Computed values

Calculations on Cu$_2$Si$_2$Th (I4/mmm) with DFT (PBEsol) yield an electronic density of states near the Fermi level (within about 0.4 eV) of 0.306 states/eV per atom.
Calculations on a (111) film of CaF2 (about 9 Å thick, with Cl for the outermost F) with MS2 yield an electron affinity χ of 2.9 eV.
With EAM (force field), we obtain for CuFe (P4/mmm) (remark: doubtful: the cell and its end members may not have kept one structure) a mixing enthalpy (reference states: Cu and Fe, both in space group Fm$\bar{3}$m) of 8.556 meV/atom.
Calculations on Al$_3$As$_3$GaP(010) surface (Cm) (film 10.0 angstroms in thickness) with SCAN yield an electron affinity χ of 4.5 eV.
With DFT (PBEsol), we obtain for lithium metatitanate(010) surface (Immm) (film 3.9 angstroms in thickness) a mean nearest-neighbour (NN) spacing of 1.947 angstrom, a z$_{max}$ − z$_{min}$ of the slab's atomic positions of 2.118 angstrom and a shortest interatomic distance of 1.750 angstrom.
Calculations on KRb2Bi (F-43m) with DFT (r2SCAN) yield a V/N of 43 A^3/atom.
Calculations on monoclinic AlGaO$_3$ with DFT (PBE) yield a V/N of 10 A^3/atom.
Calculations on V$_\text{Ga}^{0}$ in strontium selenogallate (Cccm) (28-atom cell, chemical potentials of the pure elements) with DFT (r2SCAN) yield a formation enthalpy of 4.2 eV.
Calculations on PtZnGa8 (C222) with PET-MAD-S 1.6 (machine-learned potential) yield a bulk modulus B$_0$ of 71 GPa.
Calculations on the (001) surface of Co (Fm-3m) (19.0 Å film) with WC yield an electronic density of states near the Fermi level (within about 0.2 eV) of 1.152 states/eV per atom, a spin polarization near E$_F$ of -74.16 % and a maximum atom-resolved spin moment of 1.859 μB.
With DFT (PBE), we obtain for N$_6$Ti$_5$Zr(100) surface (C2/m) (film 19.5 angstroms in thickness) a mean nearest-neighbour (NN) spacing of 2.104 angstrom, a z$_{max}$ − z$_{min}$ of the slab's atomic positions of 17.49 angstrom and a shortest interatomic distance of 2.047 angstrom.
Calculations on BO$_4$Sb(110) surface (I4$_1$/amd) (film 8.9 angstroms in thickness) with HSE06@PBE yield a computed minimum direct energy gap of 3.369 eV.
Calculations on ordered ZrSi$_{0.5}$Ge$_{0.5}$(100) surface (Pmn2$_1$) (film 5.7 angstroms in thickness) with DFT (PBE) yield a work function of 3.7 eV.
Calculations on BeNi$_2$Ti (P4/mmm) with PET-OMat-S (machine-learned potential) yield a bulk modulus B$_0$ of 163 GPa.
With DFT (PBE), we obtain for Ge$_2$MoTi (P$\bar{6}$m2) a bulk modulus B$_0$ of 144 GPa.
With PBE+D2, we obtain for AlF$_{10}$Fe$_2$Ga (C2/m) a magnetization M of 0.6 Bohr magnetons per atom.
With PBEsol+U, we obtain for the (010) facet of GdYGe2 (gadolinium yttrium germanide) (Amm2) (4.3 Å film) a maximum atom-resolved spin moment of 7.080 μB.
With DFT (PBE), we obtain for the (11-20) surface of CuGaSSe (P3m1) (5.9 Å film) a computed band gap of 0.7 eV. Experimentally, bulk CuGaSSe (I-42d) has an optical gap of 1.92 eV (temperature not clearly stated, probably 77 K, absorption).
With SCAN, we obtain for iron trigallide(001) surface (P4$_2$/mnm) (film 9.7 angstroms in thickness) (remark: doubtful) a work function of 4.5 eV.
Calculations on Au$_2$NiPd$_2$Pt$_3$ (Fmm2) with DFT (PBE) (remark: doubtful) yield an excess enthalpy over a mechanical mixture of Pmm2 Pt$_2$PdAu and Pmm2 Ni$_2$PdAu of -9.861 meV/atom.
Calculations on ordered Al$_{0.75}$Ga$_{0.25}$Sb (P$\bar{4}$3m) with PET-OMat-S (machine-learned potential) yield an aggregate shear-wave velocity V$_S$ of 2.572 km/s and an elastic-constant Debye temperature T$_D$ of 273.0 K.
With DFT (PBE), we obtain for monoclinic zirconia(001) surface (film 7.8 angstroms in thickness) an E$_{vac}$ − E$_{VBM}$ of 7.1 eV.
Calculations on AlMg$_4$Sb(11$\bar{2}$0) surface (R$\bar{3}$m) (film 4.7 angstroms in thickness) with DFT (PBEsol) yield an E$_{vac}$ − E$_{VBM}$ of 3.7 eV.
With DFT (PBE), we obtain for CdS$_2$SeZn$_2$(100) surface (Imm2) (film 8.0 angstroms in thickness) an E$_{vac}$ − E$_{VBM}$ of 5.9 eV.